Relaxed structures from a DFT study of an O vacancy holding one H in amorphous In-W-Zn oxide (In:W:Zn = 3:1:2)

They can include metastable forms and reference structures, such as a clean host or a free molecule. Learned potentials proposed many of the starting structures, and made any amorphous part.

A periodic cell (HIn30O94W10Zn20, charge +1), relaxed in r2SCAN:
155
Lattice="12.6122 0 0 0 12.6122 0 0 0 12.6122" pbc="T T T"
Zn 12.161 6.23 0.02
Zn 8.38 2.07 0.108
O 0.993 7.525 0.303
O 9.906 11.776 0.295
O 0.021 12.596 0.277
O 6.068 10.883 0.44
O 8.891 8.92 0.593
Zn 4.251 10.048 0.562
O 7.552 3.711 0.666
O 2.315 4.5 0.834
O 10.365 6.867 0.812
Zn 2.64 6.526 0.874
O 1.03 10.279 0.853
W 1.85 12.425 0.976
Zn 5.88 0.327 1.13
In 8.762 5.449 1.148
In 11.583 10.663 1.083
In 8.168 10.832 1.111
O 2.143 1.54 1.203
O 5.085 2.196 1.174
In 10.938 0.938 1.338
O 3.443 11.553 1.524
O 6.587 6.003 1.595
O 3.799 8.608 1.789
O 12.233 5.596 2.021
O 9.005 1.543 2.075
O 11.871 2.628 2.142
Zn 0.816 8.59 2.115
In 6.112 3.861 2.248
Zn 3.44 2.537 2.263
Zn 9.791 8.227 2.315
O 7.259 12.3 2.475
O 11.486 9.153 2.571
O 9.835 4.407 2.651
O 6.497 8.67 2.682
O 2.072 7.003 2.802
O 11.201 12.028 2.787
O 1.334 12.171 2.802
W 11.722 4.225 2.948
O 8.628 6.815 2.956
O 4.229 4.092 3.118
O 8.636 10.019 3.091
W 6.837 7.055 3.37
O 6.607 2.126 3.485
O 4.895 6.729 3.539
W 3.616 8.097 3.522
W 8.171 1.209 3.654
O 0.904 4.058 3.674
In 6.487 10.628 3.72
In 3.065 11.316 3.722
O 1.941 9.419 3.765
O 4.956 12.035 3.833
O 3.151 1.485 3.941
O 6.839 5 4.012
In 10.325 10.346 4.229
In 12.594 12.472 4.342
Zn 8.729 4.54 4.351
O 4.415 9.483 4.352
In 1.499 5.884 4.548
O 9.117 12.44 4.53
O 9.085 2.538 4.594
O 11.263 4.62 4.776
In 1.764 2.579 4.938
In 4.98 1.157 5.001
In 4.707 4.732 5.017
O 7.047 7.505 5.09
O 12.447 1.71 5.187
O 3.046 7.208 5.178
O 9.934 8.366 5.163
O 12.061 10.72 5.247
O 7.063 0.632 5.364
O 0.121 7.213 5.354
Zn 10.794 2.719 5.527
O 1.941 11.883 5.524
In 0.811 9.223 5.557
O 2.53 4.407 5.74
In 10.779 6.586 5.778
O 6.87 10.569 5.754
O 5.081 2.917 6.033
O 9.02 5.489 6.066
In 8.19 8.932 6.134
O 9.385 10.775 6.415
W 8.27 12.222 6.436
O 5.28 5.87 6.665
O 4.289 0.049 6.768
O 2.265 1.775 6.929
O 9.291 0.83 7.143
In 7.285 5.165 7.089
In 3.778 7.362 7.202
O 1.941 8.568 7.235
W 2.328 12.543 7.221
O 10.799 2.907 7.392
In 5.296 10.92 7.46
O 5.184 8.892 7.572
O 12.201 9.035 7.659
O 0.483 12.43 7.705
In 2.146 4.105 7.796
O 1.882 6.207 7.84
O 11.721 6.338 7.802
O 7.108 12.068 7.881
Zn 12.264 1.641 7.979
In 5.771 3.094 7.992
O 2.943 10.97 7.996
O 8.002 8.827 8.136
W 0.559 7.538 8.153
Zn 11.495 4.496 8.322
Zn 9.442 2.323 8.602
O 0.456 3.365 8.624
Zn 12.202 10.785 8.609
O 3.888 3.74 8.782
In 6.385 7.92 9.026
O 7.524 6.014 9.135
Zn 8.995 10.043 9.234
O 2.502 0.517 9.275
O 4.409 6.944 9.251
O 10.529 11.097 9.423
O 5.522 1.84 9.696
Zn 3.538 2.006 9.73
H 6.932 5.417 9.677
O 10.154 4.048 9.751
O 5.271 11.217 9.779
O 11.58 1.105 9.861
O 8.585 1.345 9.915
O 0.805 7.828 9.867
In 6.811 0.217 9.996
Zn 4.136 5.224 10.146
In 3.189 11.164 10.112
O 0.909 10.829 10.183
Zn 9.224 5.605 10.331
O 8.887 8.548 10.533
In 0.757 0.301 10.635
O 2.196 5.041 10.608
O 8.02 11.216 10.66
In 9.88 12.524 10.786
O 5.869 4.706 10.929
O 10.837 6.701 10.941
Zn 3.977 7.937 10.878
In 11.496 2.973 10.979
O 6.023 8.332 11.056
Zn 6.445 10.209 11.213
O 0.906 2.264 11.362
O 3.442 2.841 11.505
O 3.194 9.545 11.487
In 0.994 9.2 11.608
In 5.637 2.814 11.796
W 9.945 8.055 11.846
W 1.86 3.834 11.862
O 8.307 6.332 11.896
O 2.518 12.296 11.852
O 12.587 4.443 12.008
O 11.35 9.25 11.953
O 6.825 1.047 12.09
O 10.218 1.833 12.194
In 6.188 6.449 12.186
O 4.095 6.55 12.224

A periodic cell (HIn30O94W10Zn20, charge +1), relaxed in HSE06:
155
Lattice="12.6122 0 0 0 12.6122 0 0 0 12.6122" pbc="T T T"
Zn 12.164 6.235 0.009
Zn 8.374 2.099 0.118
O 0.999 7.536 0.299
O 9.905 11.77 0.294
O 0.027 12.606 0.312
O 6.083 10.879 0.43
O 8.886 8.935 0.57
Zn 4.256 10.044 0.564
O 7.571 3.741 0.695
O 2.317 4.499 0.798
O 10.357 6.878 0.81
O 1.014 10.288 0.849
Zn 2.651 6.534 0.858
W 1.85 12.411 0.992
Zn 5.91 0.344 1.107
In 11.578 10.669 1.091
In 8.171 10.834 1.125
O 2.164 1.504 1.229
O 5.104 2.218 1.161
In 8.754 5.481 1.157
In 10.928 0.935 1.35
O 3.424 11.526 1.535
O 6.595 6.04 1.59
O 3.796 8.599 1.798
O 12.222 5.57 2.009
O 8.99 1.509 2.081
Zn 0.811 8.589 2.109
O 11.84 2.634 2.157
In 6.13 3.881 2.247
Zn 3.478 2.528 2.277
Zn 9.781 8.248 2.298
O 7.236 12.286 2.476
O 9.83 4.425 2.64
O 11.484 9.162 2.566
O 6.505 8.689 2.72
O 2.085 6.983 2.803
O 11.203 12.032 2.788
O 1.347 12.153 2.82
W 11.7 4.226 2.95
O 8.623 6.834 2.959
O 4.259 4.108 3.115
O 8.661 10.027 3.08
W 6.841 7.071 3.379
O 6.618 2.13 3.469
O 4.909 6.745 3.531
W 3.611 8.076 3.516
W 8.162 1.217 3.661
O 0.861 4.068 3.712
In 6.481 10.649 3.726
In 3.053 11.266 3.725
O 1.929 9.387 3.764
O 4.92 12.011 3.871
O 3.157 1.529 3.964
O 6.852 5.018 3.999
In 10.326 10.334 4.234
O 4.386 9.457 4.349
In 12.596 12.454 4.333
Zn 8.742 4.553 4.359
In 1.506 5.877 4.547
O 9.091 12.441 4.53
O 9.079 2.528 4.588
O 11.214 4.613 4.768
In 1.744 2.576 4.946
In 4.947 1.127 5.032
In 4.721 4.7 5.019
O 7.061 7.511 5.087
O 12.448 1.69 5.152
O 3.05 7.187 5.169
O 9.939 8.373 5.203
O 12.07 10.7 5.225
O 7.037 0.617 5.333
O 0.103 7.191 5.32
Zn 10.799 2.699 5.54
In 0.791 9.187 5.537
O 1.949 11.864 5.537
O 2.529 4.392 5.735
O 6.881 10.566 5.741
In 10.773 6.584 5.79
O 5.106 2.897 6.031
O 9.012 5.499 6.088
In 8.191 8.941 6.14
O 9.375 10.801 6.417
W 8.243 12.221 6.417
O 5.283 5.87 6.638
O 4.276 0.028 6.788
O 2.265 1.738 6.92
O 9.216 0.854 7.122
In 7.278 5.169 7.092
In 3.784 7.368 7.182
O 1.926 8.555 7.204
W 2.309 12.523 7.222
O 10.824 2.881 7.406
In 5.28 10.924 7.489
O 5.17 8.904 7.575
O 12.207 9.02 7.673
O 0.484 12.42 7.71
In 2.162 4.135 7.786
O 1.893 6.22 7.833
O 11.748 6.332 7.797
O 7.085 12.064 7.86
Zn 12.291 1.643 8.022
In 5.774 3.101 7.985
O 2.927 10.97 8.016
O 7.986 8.831 8.13
W 0.568 7.541 8.155
Zn 11.517 4.482 8.342
Zn 9.449 2.324 8.608
O 0.494 3.373 8.604
Zn 12.201 10.778 8.638
O 3.893 3.74 8.762
In 6.378 7.92 9.009
O 7.523 6.018 9.126
O 4.42 6.945 9.227
Zn 8.984 10.051 9.233
O 2.488 0.513 9.285
O 10.524 11.103 9.434
O 5.531 1.845 9.673
Zn 3.544 2.002 9.704
H 6.94 5.426 9.668
O 10.176 4.045 9.771
O 5.258 11.239 9.783
O 11.597 1.103 9.898
O 8.601 1.328 9.914
O 0.827 7.84 9.854
In 6.818 0.229 9.981
Zn 4.153 5.227 10.131
In 3.181 11.176 10.121
O 0.903 10.839 10.211
Zn 9.238 5.616 10.331
O 8.924 8.542 10.523
O 2.205 5.041 10.595
O 8.008 11.23 10.64
In 0.769 0.307 10.665
In 9.875 12.514 10.791
O 5.871 4.703 10.945
Zn 3.992 7.941 10.862
In 11.488 2.96 11.014
O 10.845 6.713 10.956
O 6.037 8.329 11.031
Zn 6.44 10.217 11.204
O 0.907 2.269 11.378
O 3.432 2.842 11.482
O 3.196 9.548 11.472
In 1 9.211 11.616
In 5.612 2.817 11.784
W 1.861 3.842 11.837
O 8.31 6.34 11.895
W 9.95 8.062 11.851
O 2.512 12.287 11.874
O 12.598 4.447 11.98
O 11.351 9.243 11.967
O 6.822 1.081 12.068
O 10.215 1.833 12.216
In 6.197 6.453 12.18
O 4.113 6.564 12.211

A periodic cell (HIn30O94W10Zn20, charge +1), relaxed in r2SCAN:
155
Lattice="12.6122 0 0 0 12.6122 0 0 0 12.6122" pbc="T T T"
Zn 8.369 2.049 0.131
Zn 12.152 6.24 0.062
O 0.996 7.529 0.307
O 9.92 11.777 0.314
O 0.025 12.604 0.291
O 6.057 10.863 0.475
O 7.493 3.69 0.635
O 8.856 8.9 0.57
Zn 4.237 10.031 0.583
O 2.304 4.532 0.849
O 10.346 6.85 0.796
Zn 2.663 6.555 0.852
O 1.025 10.282 0.858
W 1.843 12.431 0.99
In 8.744 5.432 1.122
In 11.581 10.654 1.097
In 8.175 10.827 1.094
Zn 5.85 0.27 1.179
O 2.141 1.546 1.222
O 5.066 2.143 1.219
In 10.941 0.934 1.359
O 3.437 11.542 1.53
O 6.603 6.01 1.611
O 3.823 8.54 1.767
O 9.003 1.544 2.068
O 11.872 2.631 2.135
O 12.224 5.622 2.064
Zn 0.82 8.585 2.122
Zn 3.435 2.515 2.308
In 6.106 3.86 2.253
Zn 9.774 8.229 2.281
O 7.279 12.288 2.487
O 9.821 4.394 2.622
O 11.48 9.132 2.573
O 6.514 8.639 2.734
O 2.091 6.988 2.796
O 11.209 12.019 2.804
O 1.34 12.172 2.816
W 11.71 4.222 2.952
O 8.65 6.809 2.988
O 4.23 4.086 3.125
O 8.657 10.008 3.074
W 6.876 7.036 3.442
O 6.615 2.133 3.486
W 3.633 8.071 3.523
W 8.168 1.2 3.649
O 4.918 6.718 3.589
O 0.901 4.035 3.671
O 1.95 9.407 3.744
In 6.504 10.614 3.725
In 3.074 11.307 3.728
O 4.97 12.035 3.807
O 3.15 1.467 3.974
O 6.849 4.995 4.01
In 10.325 10.324 4.242
O 4.415 9.484 4.325
Zn 8.734 4.508 4.356
In 12.599 12.451 4.363
In 1.497 5.868 4.528
O 9.119 12.439 4.535
O 9.099 2.522 4.586
O 11.253 4.592 4.768
In 4.978 1.125 5.03
In 1.754 2.565 4.958
In 4.715 4.705 5.033
O 12.445 1.69 5.204
O 3.026 7.217 5.173
O 7.086 7.496 5.157
O 9.93 8.375 5.239
O 12.071 10.687 5.248
O 0.103 7.194 5.318
O 7.065 0.637 5.357
Zn 10.788 2.694 5.546
In 0.822 9.189 5.535
O 1.946 11.864 5.537
O 2.527 4.402 5.736
In 10.77 6.568 5.784
O 6.886 10.58 5.755
O 5.059 2.89 6.053
O 9.034 5.442 6.057
In 8.205 8.958 6.211
O 9.407 10.811 6.431
W 8.283 12.247 6.44
O 5.267 5.842 6.676
O 4.299 12.603 6.78
O 2.286 1.762 6.943
O 9.289 0.873 7.137
In 7.313 5.231 7.165
In 3.777 7.345 7.207
O 1.93 8.563 7.227
W 2.34 12.523 7.233
O 10.819 2.917 7.405
In 5.357 10.881 7.493
O 5.164 8.863 7.597
O 12.196 9.037 7.699
O 0.489 12.438 7.722
In 2.159 4.109 7.793
O 11.735 6.34 7.804
O 1.891 6.209 7.851
O 7.11 12.121 7.881
Zn 12.277 1.651 7.993
In 5.786 3.123 7.989
O 2.913 10.962 8.038
W 0.561 7.546 8.17
O 7.836 9.123 8.181
Zn 11.508 4.502 8.347
Zn 9.441 2.364 8.614
O 0.475 3.372 8.634
Zn 12.207 10.798 8.624
O 3.898 3.776 8.813
O 7.618 6.132 9.017
In 6.431 7.87 9.037
O 2.516 0.534 9.295
O 4.406 6.942 9.265
Zn 8.994 10.119 9.29
O 10.549 11.134 9.466
O 5.526 1.879 9.748
Zn 3.533 2.038 9.736
O 10.143 4.076 9.758
O 5.278 11.246 9.792
O 11.589 1.139 9.88
O 8.587 1.375 9.929
O 0.825 7.831 9.884
In 6.822 0.241 9.995
In 3.194 11.184 10.137
Zn 4.054 5.274 10.169
Zn 9.139 5.693 10.17
O 0.907 10.847 10.206
H 6.559 4.787 10.335
O 8.883 8.552 10.504
In 0.762 0.321 10.643
O 2.134 5.057 10.625
O 8.027 11.261 10.724
Zn 3.973 7.97 10.845
In 9.893 12.567 10.815
O 10.803 6.692 10.913
In 11.471 3.003 10.997
O 5.852 4.706 11.004
O 6.007 8.381 11.061
Zn 6.433 10.251 11.217
O 0.906 2.28 11.39
O 3.455 2.9 11.517
O 3.188 9.55 11.501
In 0.982 9.209 11.612
W 9.933 8.037 11.82
In 5.597 2.71 11.857
W 1.834 3.852 11.889
O 8.275 6.327 11.874
O 2.524 12.314 11.87
O 11.339 9.23 11.962
O 6.825 0.997 12.127
O 12.562 4.45 12.056
O 10.214 1.833 12.21
O 4.113 6.515 12.163
In 6.205 6.612 12.262

A periodic cell (HIn30O94W10Zn20, charge +1), relaxed in HSE06:
155
Lattice="12.6122 0 0 0 12.6122 0 0 0 12.6122" pbc="T T T"
Zn 12.152 6.247 0.049
Zn 8.36 2.08 0.142
O 1.003 7.538 0.3
O 9.914 11.767 0.317
O 0.03 12.611 0.327
O 6.075 10.862 0.461
O 8.863 8.915 0.57
Zn 4.245 10.028 0.585
O 7.531 3.726 0.678
O 2.303 4.533 0.808
Zn 2.676 6.565 0.833
O 10.344 6.859 0.794
O 1.008 10.289 0.855
W 1.843 12.415 1.007
Zn 5.889 0.286 1.15
In 8.74 5.464 1.137
In 11.574 10.659 1.104
In 8.179 10.822 1.126
O 5.085 2.165 1.2
O 2.162 1.509 1.25
In 10.928 0.928 1.37
O 3.42 11.515 1.544
O 6.601 6.05 1.599
O 3.811 8.527 1.768
O 12.218 5.592 2.048
O 8.988 1.509 2.079
O 11.838 2.637 2.147
Zn 0.817 8.585 2.113
In 6.124 3.88 2.247
Zn 3.474 2.503 2.325
Zn 9.776 8.24 2.278
O 7.253 12.275 2.492
O 9.822 4.417 2.625
O 11.482 9.143 2.57
O 6.518 8.666 2.748
O 2.098 6.969 2.799
O 11.21 12.022 2.806
O 1.352 12.15 2.834
W 11.693 4.223 2.954
O 8.639 6.825 2.979
O 4.262 4.099 3.122
O 8.673 10.017 3.084
W 6.871 7.058 3.431
O 6.625 2.14 3.472
W 3.624 8.052 3.514
O 4.928 6.735 3.57
W 8.159 1.215 3.661
O 0.866 4.042 3.704
O 1.941 9.378 3.745
In 6.493 10.635 3.737
In 3.062 11.262 3.733
O 4.934 12.011 3.86
O 3.156 1.508 3.998
O 6.857 5.018 3.991
In 10.331 10.313 4.248
O 4.392 9.458 4.312
Zn 8.74 4.53 4.366
In 12.601 12.436 4.355
In 1.505 5.86 4.529
O 9.093 12.446 4.536
O 9.09 2.52 4.584
O 11.221 4.589 4.764
In 1.738 2.565 4.967
In 4.739 4.678 5.032
In 4.945 1.098 5.068
O 7.091 7.515 5.132
O 12.448 1.673 5.171
O 3.037 7.197 5.164
O 12.082 10.671 5.228
O 7.041 0.628 5.334
O 0.094 7.175 5.291
O 9.94 8.377 5.261
In 0.806 9.158 5.516
O 1.955 11.846 5.55
Zn 10.797 2.685 5.555
O 2.53 4.389 5.733
In 10.771 6.567 5.797
O 6.892 10.577 5.751
O 5.084 2.876 6.054
O 9.028 5.462 6.078
In 8.208 8.964 6.199
O 9.396 10.832 6.424
W 8.256 12.243 6.422
O 5.28 5.843 6.65
O 4.284 12.59 6.808
O 2.285 1.725 6.936
O 9.219 0.884 7.123
In 7.317 5.226 7.183
In 3.795 7.352 7.187
O 1.921 8.553 7.197
W 2.317 12.505 7.236
O 10.837 2.892 7.417
In 5.332 10.887 7.516
O 5.168 8.874 7.602
O 12.205 9.023 7.713
O 0.486 12.428 7.722
In 2.172 4.147 7.783
O 1.911 6.228 7.844
O 11.77 6.334 7.799
O 7.089 12.104 7.864
Zn 12.299 1.653 8.032
In 5.782 3.131 7.986
O 2.9 10.963 8.055
W 0.576 7.552 8.169
O 7.875 9.065 8.166
Zn 11.526 4.488 8.365
Zn 9.442 2.368 8.616
O 0.511 3.38 8.61
Zn 12.204 10.794 8.653
O 3.899 3.781 8.795
O 7.613 6.126 9.024
In 6.439 7.864 9.024
O 4.422 6.943 9.241
O 2.493 0.528 9.306
Zn 8.987 10.121 9.277
O 10.542 11.142 9.475
O 5.521 1.877 9.724
Zn 3.523 2.038 9.7
O 10.162 4.074 9.775
O 5.263 11.266 9.796
O 11.602 1.136 9.913
O 8.596 1.365 9.925
O 0.849 7.845 9.869
In 6.825 0.253 9.972
In 3.186 11.198 10.144
Zn 4.067 5.284 10.164
Zn 9.145 5.703 10.177
O 0.9 10.858 10.233
H 6.558 4.754 10.355
O 8.904 8.566 10.52
O 2.136 5.057 10.607
In 0.767 0.325 10.678
O 8.015 11.278 10.689
Zn 3.994 7.981 10.824
In 9.879 12.559 10.818
O 10.804 6.713 10.923
In 11.454 2.986 11.027
O 5.855 4.682 11.021
O 6.023 8.38 11.038
Zn 6.435 10.262 11.207
O 0.897 2.285 11.411
O 3.432 2.896 11.49
O 3.191 9.555 11.485
In 0.989 9.22 11.618
In 5.551 2.694 11.832
W 9.936 8.048 11.831
W 1.824 3.862 11.863
O 8.278 6.341 11.882
O 2.517 12.305 11.893
O 12.565 4.455 12.023
O 11.341 9.224 11.976
O 6.82 1.034 12.1
O 4.132 6.523 12.138
O 10.205 1.823 12.226
In 6.216 6.619 12.249

A periodic cell (HIn30O94W10Zn20, charge +1), relaxed in r2SCAN:
155
Lattice="12.6122 0 0 0 12.6122 0 0 0 12.6122" pbc="T T T"
O 4.217 6.918 0.03
Zn 12.238 6.223 0.111
O 9.941 11.847 0.215
O 0.036 0.019 0.261
O 1.072 7.529 0.44
O 8.835 8.882 0.358
O 6.039 10.905 0.388
Zn 4.24 10.056 0.585
O 7.551 3.69 0.725
O 1.026 10.308 0.85
In 8.16 10.846 0.809
O 10.287 6.804 0.86
Zn 5.953 0.409 1.033
O 2.453 4.403 0.968
In 8.856 5.304 1.044
Zn 2.677 6.439 1.023
In 11.572 10.695 1.011
W 1.866 12.444 0.991
In 10.901 1.033 1.217
O 2.137 1.564 1.224
O 5.103 2.226 1.24
O 3.433 11.562 1.538
O 6.881 6.111 1.762
O 9.095 1.582 2.135
O 11.927 2.632 2.122
O 12.32 5.642 2.068
Zn 9.725 8.292 2.105
Zn 0.801 8.653 2.139
O 4.006 8.866 2.127
Zn 3.436 2.631 2.266
In 6.185 3.861 2.327
O 7.291 12.361 2.381
O 11.445 9.185 2.519
O 9.931 4.44 2.679
O 11.188 12.084 2.687
O 8.692 10.096 2.817
O 1.374 12.14 2.823
W 11.842 4.219 2.948
O 2.263 6.9 2.945
O 4.307 4.17 3.133
O 6.614 8.691 3.062
O 8.825 6.996 3.296
O 6.689 2.161 3.484
W 7.039 7.035 3.531
W 8.21 1.183 3.61
O 1.042 4.016 3.616
O 5.046 6.766 3.622
W 3.683 8.028 3.664
In 6.689 10.75 3.672
In 3.037 11.13 3.72
O 1.843 9.297 3.769
O 3.205 1.518 3.92
O 4.928 11.827 3.88
In 10.297 10.391 4.063
O 6.951 5.049 4.2
In 12.555 12.489 4.248
Zn 8.821 4.393 4.308
O 9.127 2.462 4.643
In 1.479 5.825 4.645
O 9.1 12.346 4.557
O 11.447 4.597 4.774
O 4.135 9.289 4.841
In 4.961 1.028 4.962
In 1.78 2.5 4.969
O 12.465 1.694 5.13
In 4.56 4.809 5.054
O 11.948 10.787 5.201
O 7.004 0.546 5.254
O 3.28 6.757 5.346
O 0.096 7.238 5.256
O 9.969 8.527 5.319
O 7.138 7.411 5.418
Zn 10.837 2.7 5.502
In 0.666 9.288 5.542
O 1.911 11.795 5.524
In 10.759 6.629 5.622
O 6.927 10.567 5.733
O 5.131 2.874 5.875
O 2.401 4.292 5.88
O 9.24 5.268 6.037
In 8.262 9.052 6.328
W 8.219 12.294 6.465
In 7.375 5.73 6.685
O 9.366 10.928 6.7
O 4.256 12.562 6.747
O 2.203 1.708 6.982
O 5.371 5.301 6.962
O 9.048 1.064 7.137
O 1.809 8.55 7.158
W 2.327 12.452 7.215
In 3.601 7.415 7.323
O 10.916 2.838 7.356
In 5.341 10.797 7.443
O 5.123 8.768 7.597
O 12.118 9.089 7.648
O 11.637 6.385 7.735
O 0.475 12.382 7.727
In 5.335 3.256 7.824
In 1.889 4.129 7.898
O 1.762 6.23 7.901
O 6.988 12.149 7.855
Zn 12.308 1.607 8.009
O 2.887 10.888 8.023
Zn 11.298 4.565 8.242
W 0.428 7.579 8.159
O 7.652 9.218 8.253
Zn 9.542 2.311 8.638
O 7.537 6.028 8.723
Zn 12.179 10.81 8.657
O 0.269 3.454 8.863
O 3.626 3.752 8.87
In 6.384 7.755 9.037
O 2.53 0.468 9.286
O 4.286 6.947 9.316
Zn 8.926 10.074 9.379
O 5.563 2.009 9.461
O 10.519 11.052 9.503
O 10.089 4.03 9.68
O 5.236 11.246 9.748
Zn 3.566 1.941 9.792
In 6.752 0.271 9.93
O 11.608 1.087 9.858
O 8.611 1.3 9.933
O 0.709 7.88 9.864
Zn 4.097 5.215 10.137
In 3.159 11.132 10.131
Zn 8.434 5.072 10.202
O 9.163 8.306 10.232
O 0.898 10.817 10.229
In 0.776 0.295 10.67
H 7.742 3.605 10.729
In 11.615 3.08 10.847
O 7.969 11.246 10.793
In 9.937 12.537 10.78
O 2.248 5.124 10.852
Zn 4.003 7.896 10.996
O 6.064 8.309 11.033
O 11.104 6.603 11.102
Zn 6.324 10.22 11.126
O 5.626 4.872 11.217
O 0.98 2.272 11.319
O 3.471 2.798 11.533
O 3.193 9.537 11.528
In 0.972 9.168 11.649
W 9.992 7.878 11.72
Zn 8.37 2.434 11.802
O 8.332 6.277 11.79
O 6.707 1.145 11.929
In 5.611 2.946 11.901
O 2.548 12.308 11.876
W 1.906 3.802 11.982
O 11.353 9.161 11.995
O 10.247 2.013 12.101
O 0.057 4.377 12.166
In 6.249 6.564 12.338

A periodic cell (HIn30O94W10Zn20, charge +1), relaxed in HSE06:
155
Lattice="12.6122 0 0 0 12.6122 0 0 0 12.6122" pbc="T T T"
O 4.234 6.972 0.039
Zn 12.246 6.234 0.1
O 9.923 11.863 0.205
O 0.033 0.033 0.275
O 1.079 7.55 0.45
O 8.846 8.913 0.371
O 6.059 10.895 0.385
Zn 4.253 10.024 0.591
O 7.475 3.765 0.756
O 0.996 10.326 0.832
In 8.161 10.852 0.845
O 2.457 4.426 0.897
O 10.275 6.819 0.867
Zn 5.975 0.425 1.015
Zn 2.691 6.457 1.017
In 11.55 10.72 1.001
W 1.858 12.415 0.997
In 8.835 5.333 1.052
In 10.891 1.052 1.211
O 2.148 1.512 1.253
O 5.102 2.225 1.271
O 3.404 11.511 1.535
O 6.926 6.258 1.747
O 12.327 5.624 2.046
O 9.078 1.554 2.137
O 11.923 2.64 2.12
Zn 9.726 8.302 2.113
Zn 0.771 8.69 2.115
O 4.043 8.865 2.187
Zn 3.444 2.602 2.3
In 6.176 3.859 2.382
O 7.271 12.358 2.387
O 11.431 9.225 2.511
O 9.94 4.446 2.634
O 11.178 12.107 2.672
O 8.687 10.118 2.827
O 1.372 12.089 2.828
W 11.845 4.221 2.934
O 2.333 6.837 2.986
O 4.301 4.177 3.154
O 6.636 8.697 3.164
O 8.862 7.016 3.354
O 6.709 2.16 3.485
W 7.079 7.034 3.544
W 8.208 1.187 3.618
O 1.021 4.028 3.645
O 5.083 6.763 3.665
W 3.704 7.982 3.682
O 1.823 9.249 3.742
In 6.688 10.767 3.686
In 3.011 11.058 3.706
O 3.161 1.5 3.93
O 4.886 11.758 3.893
O 7.002 5.048 4.111
In 10.288 10.415 4.056
In 12.554 12.492 4.217
Zn 8.866 4.398 4.297
O 9.136 2.453 4.63
O 9.084 12.353 4.564
O 11.406 4.584 4.738
In 1.49 5.813 4.678
O 4.06 9.212 4.904
In 4.902 0.95 4.957
In 1.778 2.503 5
O 12.478 1.678 5.098
In 4.551 4.788 5.082
O 6.97 0.522 5.222
O 0.08 7.219 5.217
O 11.952 10.791 5.164
O 9.983 8.557 5.335
O 3.318 6.692 5.399
Zn 10.854 2.675 5.502
O 7.174 7.368 5.451
In 0.63 9.269 5.492
O 1.92 11.727 5.546
In 10.745 6.649 5.6
O 6.939 10.575 5.731
O 5.009 2.807 5.808
O 2.343 4.282 5.932
O 9.27 5.27 6.041
In 8.256 9.059 6.306
W 8.181 12.295 6.457
In 7.44 5.732 6.74
O 9.347 10.968 6.711
O 4.242 12.533 6.757
O 5.509 5.13 6.935
O 2.206 1.633 6.96
O 8.942 1.097 7.123
O 1.744 8.575 7.125
W 2.302 12.411 7.213
In 3.558 7.535 7.312
O 10.93 2.791 7.359
In 5.31 10.827 7.486
O 5.122 8.808 7.614
In 5.324 3.135 7.736
O 11.649 6.376 7.725
O 12.078 9.08 7.657
O 0.474 12.361 7.734
O 1.76 6.295 7.907
O 6.968 12.132 7.852
Zn 12.341 1.607 8.043
In 1.903 4.221 7.965
O 2.894 10.876 8.052
Zn 11.297 4.54 8.229
W 0.39 7.597 8.162
O 7.691 9.171 8.231
Zn 9.54 2.299 8.629
Zn 12.181 10.805 8.683
O 0.285 3.463 8.85
O 3.662 3.728 8.818
O 7.554 6.07 8.752
In 6.384 7.775 9.026
O 2.518 0.462 9.297
O 4.296 6.954 9.267
O 5.572 1.95 9.368
Zn 8.925 10.08 9.358
O 10.517 11.061 9.504
O 10.097 4.018 9.677
Zn 3.603 1.922 9.781
O 5.225 11.263 9.769
In 6.756 0.279 9.926
O 11.626 1.088 9.894
O 8.626 1.293 9.943
O 0.679 7.904 9.854
Zn 4.176 5.195 10.05
In 3.155 11.142 10.146
Zn 8.469 5.109 10.211
O 9.171 8.337 10.272
O 0.893 10.83 10.252
In 0.792 0.306 10.693
H 7.73 3.644 10.754
O 2.291 5.11 10.766
O 7.961 11.267 10.753
In 9.933 12.522 10.774
In 11.621 3.08 10.854
Zn 4.006 7.886 10.971
O 6.064 8.316 11.011
O 11.093 6.633 11.113
Zn 6.335 10.231 11.123
O 5.62 4.896 11.245
O 1.003 2.287 11.323
O 3.495 2.809 11.514
O 3.186 9.529 11.513
In 0.969 9.182 11.649
W 9.991 7.895 11.744
Zn 8.378 2.436 11.75
O 8.338 6.302 11.802
O 6.684 1.2 11.909
W 1.933 3.826 11.92
O 2.542 12.299 11.893
In 5.613 3.002 11.984
O 11.354 9.166 12.016
O 10.25 2.059 12.119
O 0.093 4.41 12.094
In 6.253 6.594 12.334
